Calculated properties

Q: What does diffusion Monte Carlo on cohesion (with LDA's fixed nodes, against r2SCAN) give for Rh2O3(II)-type Al2O3?
A: The correction by diffusion Monte Carlo to the cohesive energy is 0.00 eV per atom.

Q: What does diffusion Monte Carlo on cohesion (with LDA's fixed nodes, against r2SCAN) give for alpha-Mg2C3?
A: The correction by diffusion Monte Carlo to the cohesive energy is -0.14 eV per atom.

Q: What does diffusion Monte Carlo on cohesion (with LDA's fixed nodes, against r2SCAN) give for α-MgH2 in P4_2/mnm?
A: The correction by diffusion Monte Carlo to the cohesive energy is -0.02 eV per atom.

Task: estimate the diffusion Monte Carlo on cohesion (with LDA's fixed nodes, against r2SCAN) result for Cs3Ba2Be3F13 in P63/m.
Answer: correction by diffusion Monte Carlo to the cohesive energy 0.02 eV per atom